First-principles data

crystal	space group	method	calculated direct band gap [eV]
Rb<sub>3</sub>SrIO<sub>6</sub>	R3, no. 146	HSE06	3.75